Calculated properties

Within DFT (r2SCAN), Zr3NaN4 (space group Pm-3m) is found to have a bulk modulus B0 of 232 GPa.